We ran r2SCAN+rVV10 on NaFeGe$_2$O$_6$(001) (C2/c, No. 15) (slab thickness = 5.3 Å) (remark: not the ground state) and found that its surface energy is 1.40 J/m².
We ran PBEsol+D3(BJ) on As substituting for Cd in stannite Cu2CdSiTe4 (I-42m) (1 in 4) (remark: doubtful) and found that its net spin moment of the cell is 0.111 μB and its largest spin moment on one atom is 0.024 μB.
We ran r2SCAN+rVV10 on Ba$_3$Au(110) (Cmcm, No. 63) (slab thickness = 4.2 Å) and found that its surface energy is 0.46 J/m².
When Au3SnBiSb (Cmcm) is calculated with HSE06 hybrid DFT, the theoretical band gap is 0.00 eV.
When RbNaCd$_2$Bi$_2$ (P4mm, No. 99) is calculated with r2SCAN meta-GGA, the volume is 34.4 Å³ per atom.
We ran SOGGA on the (100) surface of Sc2Ni2Si (Immm) (5.8 Å film) and found that its density of states within about 0.2 eV of the Fermi level is 0.822 states/eV per atom.
When Zr8Sn2C4SbAs (Imm2) is calculated with DFT (PBEsol), the energy of formation is -0.92 eV per atom.
We ran r2SCAN meta-GGA on a neutral Zn vacancy (VZn) (site 1 of 3) in MgZnSe$_2$ (Cm, No. 8) (24-atom supercell, referenced to the pure elements) and found that its defect formation energy is 3.94 eV.